Simulation summary

crystal  symmetry  theory  remark  result  measured
L12 Mn3Rh  Pm-3m  DFT (r2SCAN)  -  largest atomic moment 3.86 μB; magnetisation 0.80 T; size of the spin polarisation at Fermi level 53 %; lead of parallel spins over the best other order -336 meV per magnetic atom  ordered moment = 3.5 μB (for Mn, triangular structure, neutron diffraction)
Na6Mn5Te8  C2  DFT (r2SCAN)  the magnetic order is undecided  largest atomic moment 4.34 μB; magnetisation 0.10 T; lead of parallel spins over the best other order -201 meV per magnetic atom  -